crystal & space group & case & method & result \\
\hline
cubic InYb₃C & Pm3̄m, #221 & - & BEEF-vdW & R(589 nm) 53.47 %; n(589 nm) 1.238; extinction coefficient k at 589 nm 2.373; n(193 nm) 0.631; extinction coefficient k at 193 nm 1.285 \\
tetragonal CuPt₆Zr & P4/mmm, #123 & at 8 GPa & optPBE-vdW & R(589 nm) 60.46 %; n(589 nm) 4.600; extinction coefficient k at 589 nm 3.895; n(193 nm) 1.353; extinction coefficient k at 193 nm 1.868 \\
tetragonal PtOsCaSi₂ & I4̄m2, #119 & - & r2SCAN+rVV10 & R(589 nm) 49.54 %; n(589 nm) 3.183; extinction coefficient k at 589 nm 2.781; n(193 nm) 1.941; extinction coefficient k at 193 nm 1.762 \\
tetragonal AuCs₅O₂S & P4/mmm, #123 & - & hybrid DFT (HSE06) & R(589 nm) 9.503 %; n(589 nm) 1.891; extinction coefficient k at 589 nm 0.000; n(193 nm) 1.591; extinction coefficient k at 193 nm 0.525 \\
In3GaP3Sb & Cm & - & HLE17 & R(589 nm) 35.92 %; n(589 nm) 3.841; extinction coefficient k at 589 nm 0.736; n(193 nm) 1.305; extinction coefficient k at 193 nm 2.376 \\
CrB-type niobium monoboride & - & +3% biaxial (010) strain at constant perpendicular cell length & DFT (PBEsol) & R(589 nm) 51.85 %; n(589 nm) 3.186; extinction coefficient k at 589 nm 2.990; n(193 nm) 1.798; extinction coefficient k at 193 nm 2.381 \\
tetragonal PtNbTa & P4/nmm, #129 & - & MS-B86bl & R(589 nm) 53.53 %; n(589 nm) 3.694; extinction coefficient k at 589 nm 3.125; n(193 nm) 1.352; extinction coefficient k at 193 nm 2.856 \\
monoclinic Ag₂AuTe₂ & C2/m, #12 & under biaxial strain of -1.2% in the (010) plane & DFT (PBEsol) & R(589 nm) 56.02 %; n(589 nm) 2.666; extinction coefficient k at 589 nm 3.288; n(193 nm) 1.193; extinction coefficient k at 193 nm 1.800 \\
monoclinic La₂Ba₂O₅ & P2₁/c, #14 & - & HSE06+BSE & R(589 nm) 12.29 %; n(589 nm) 2.080 \\
tetragonal NiCuRh₈ & P4/mmm, #123 & - & DFT (PBEsol) & R(589 nm) 80.03 %; n(589 nm) 2.136; n(193 nm) 0.758; extinction coefficient k at 193 nm 2.018 \\
Nb7Sn & I4/mmm & - & DFT (r2SCAN) & R(589 nm) 59.28 %; n(589 nm) 2.683; extinction coefficient k at 589 nm 3.576; n(193 nm) 1.111; extinction coefficient k at 193 nm 2.700 \\
TaAg & Pm-3m & on the lattice of TaRu & OFR2 & R(589 nm) 59.67 %; n(589 nm) 2.271; extinction coefficient k at 589 nm 3.439; n(193 nm) 2.423; extinction coefficient k at 193 nm 2.307 \\
cubic NiFe₃N₄ & P4̄3m, #215 & - & DFT (r2SCAN) & R(589 nm) 66.43 %; extinction coefficient k at 589 nm 4.277; n(193 nm) 1.159 \\
trigonal NiCu₂ & P3̄m1, #164 & - & DFT (PBEsol) & R(589 nm) 66.14 %; n(589 nm) 1.942; extinction coefficient k at 589 nm 3.779; n(193 nm) 1.107; extinction coefficient k at 193 nm 1.833 \\
rhombohedral ReHgF₆ & R3̄, #148 & - & DFT (r2SCAN) & R(589 nm) 0.240 %; n(589 nm) 1.024; extinction coefficient k at 589 nm 0.096; n(193 nm) 1.236; extinction coefficient k at 193 nm 0.874 \\
tetragonal In₄NPAs₂ & P4̄m2, #115 & - & DFT (r2SCAN) & R(589 nm) 28.51 %; n(589 nm) 3.098; extinction coefficient k at 589 nm 0.734; n(193 nm) 1.616; extinction coefficient k at 193 nm 2.355 \\